Computed values

At the r²SCAN+rVV10 level, F₂ on an otherwise clean Mo(110) surface (coverage 0.89 per nm², reacted: split into 2 × F (on Mo), 1 F-F bond opened) shows a min. d(F–Mo), adsorbate F to surface Mo of 2.12 Å.